First-principles data

At the HSE06 level, the nitrogen–hydrogen complex (N(i)–H(i)) in monoclinic HfO2 (P21/c) (net spin 0 μB at charge 0 and 1 μB at charge -1) (remark: one charge is never the lowest (negative U); from an extrapolated curve; such values missed their lab check) shows a relaxation energy in charge state -1, from the equilibrium geometry of charge state 0 of 3.46 eV and an electron–phonon coupling strength (Huang–Rhys factor) in charge state -1, from the geometry of charge state 0 of 86.

According to DD-r2SCAN, a native nitrogen interstitial (N(i)) in β-Si3N4 (net spin 1 μB at charge 0 and 0 μB at charge -1, in a metastable form at charge -1) (remark: such values missed their lab check) has a relaxation energy in charge state 0, from the equilibrium geometry of charge state -1 of 1.04 eV, an electron–phonon coupling strength (Huang–Rhys factor) in charge state 0, from the geometry of charge state -1 of 12, a ħΩ (charge 0, 0/-1 configuration coordinate) of 81 meV, a relaxation energy in charge state -1, from the equilibrium geometry of charge state 0 of 1.02 eV, an electron–phonon coupling strength (Huang–Rhys factor) in charge state -1, from the geometry of charge state 0 of 12 and a ħΩ (charge -1, 0/-1 configuration coordinate) of 77 meV.

At the r2SCAN level, zinc at a substitutional site (ZnSi) in Si-I (net spin 2 μB at charge 0 and 1 μB at charge -1) (remark: the spin is unsure; such values missed their lab check) shows a relaxation energy in charge state 0, from the equilibrium geometry of charge state -1 of 0.04 eV, an electron–phonon coupling strength (Huang–Rhys factor) in charge state 0, from the geometry of charge state -1 of 1.9, a ħΩ (charge 0, 0/-1 configuration coordinate) of 20 meV, a relaxation energy in charge state -1, from the equilibrium geometry of charge state 0 of 0.04 eV, an electron–phonon coupling strength (Huang–Rhys factor) in charge state -1, from the geometry of charge state 0 of 1.9 and a ħΩ (charge -1, 0/-1 configuration coordinate) of 22 meV.

According to HISS, a platinum interstitial defect (Pt(i)) in wurtzite GaN (net spin 0 μB at charge +2 and 1 μB at charge +1) (remark: such values missed their lab check) has a relaxation energy in charge state +2, from the equilibrium geometry of charge state +1 of 1.16 eV, an electron–phonon coupling strength (Huang–Rhys factor) in charge state +2, from the geometry of charge state +1 of 53, a ħΩ (charge +2, +2/+1 configuration coordinate) of 20 meV, a relaxation energy in charge state +1, from the equilibrium geometry of charge state +2 of 0.78 eV, an electron–phonon coupling strength (Huang–Rhys factor) in charge state +1, from the geometry of charge state +2 of 45 and a ħΩ (charge +1, +2/+1 configuration coordinate) of 15 meV.

According to HISS, substitutional gold on the silicon site (AuSi) in alpha-quartz SiO2 (net spin 1 μB at charge -2 and 0 μB at charge -3, in a metastable form at charge -2) (remark: an unsure charge correction; such values missed their lab check) has a relaxation energy in charge state -2, from the equilibrium geometry of charge state -3 of 1.52 eV and a relaxation energy in charge state -3, from the equilibrium geometry of charge state -2 of 1.60 eV.

According to HISS, substitutional boron on the silicon site (BSi) in 4H-SiC (on the hexagonal site of Si, net spin 1 μB at charge 0 and 0 μB at charge -1) (remark: such values missed their lab check) has a relaxation energy in charge state 0, from the equilibrium geometry of charge state -1 of 0.61 eV, an electron–phonon coupling strength (Huang–Rhys factor) in charge state 0, from the geometry of charge state -1 of 11, a ħΩ (charge 0, 0/-1 configuration coordinate) of 49 meV, a relaxation energy in charge state -1, from the equilibrium geometry of charge state 0 of 1.37 eV, an electron–phonon coupling strength (Huang–Rhys factor) in charge state -1, from the geometry of charge state 0 of 18 and a ħΩ (charge -1, 0/-1 configuration coordinate) of 76 meV.